When Mg6Ag5Al (Immm) is calculated with DFT-r2SCAN, the worst-axis ρ0λ is 13.5 ×10⁻¹⁶ Ω m².
When Pd₁₅In₄Bi (P4/mmm) is calculated with DFT-r2SCAN, the worst-axis ρ0λ is 24.8 ×10⁻¹⁶ Ω m².
We ran DFT-r2SCAN on Hf₂Be₂Tl (Cmmm) and found that its worst-axis ρ0λ is 28.7 ×10⁻¹⁶ Ω m².
We ran DFT-r2SCAN on Sc₂Mg₃In (Fmmm) and found that its worst-axis ρ0λ is 24.0 ×10⁻¹⁶ Ω m² and its spin polarization of the current is -16 %.
When NbV₃Mo₆ (P1̄) is calculated with DFT-r2SCAN, the worst-axis ρ0λ is 12.6 ×10⁻¹⁶ Ω m².
We ran DFT-r2SCAN on Sc₃AsP₂ (Pnma) and found that its worst-axis ρ0λ is 57.7 ×10⁻¹⁶ Ω m².
We ran DFT-r2SCAN on TiTa₄Mo (C2/m) and found that its worst-axis ρ0λ is 10.0 ×10⁻¹⁶ Ω m².
When Ti₈Rh₇Al₁₅ (Imm2) is calculated with DFT-r2SCAN, the worst-axis ρ0λ is 42.1 ×10⁻¹⁶ Ω m².
When Pd₂As (Cmc2₁) is calculated with DFT-r2SCAN, the worst-axis ρ0λ is 26.7 ×10⁻¹⁶ Ω m².
We ran DFT-r2SCAN on Mg₂Sb (I4/mmm) and found that its worst-axis ρ0λ is 46.5 ×10⁻¹⁶ Ω m².
We ran DFT-r2SCAN on Pd₅CdP (P4/mmm) and found that its worst-axis ρ0λ is 17.9 ×10⁻¹⁶ Ω m².
We ran DFT-r2SCAN on ScNi₃B₂ (Imma) and found that its worst-axis ρ0λ is 18.9 ×10⁻¹⁶ Ω m².
When Ir3Sn2Ge2 (C2/m) is calculated with DFT-r2SCAN, the worst-axis ρ0λ is 26.0 ×10⁻¹⁶ Ω m².
When CrFeB₂ (Amm2) is calculated with DFT-r2SCAN, the worst-axis ρ0λ is 13.5 ×10⁻¹⁶ Ω m² and the spin polarization of the current is -31 %.
We ran DFT-r2SCAN on Sc₅BS₄ (I4/m) and found that its worst-axis ρ0λ is 19.6 ×10⁻¹⁶ Ω m².
We ran r2SCAN+rVV10 on AgBi2TeS3 (R-3m) and found that its worst-axis ρ0λ is 70.4 ×10⁻¹⁶ Ω m².